DFT results

1. HfGeSi4N8 in Pm, no. 6: LDA (remark: doubtful: it includes the strain energy of another functional's geometry) mixing energy relative to GeSi2N4 and HfSi2N4 in the Pm structure 18.70 meV per atom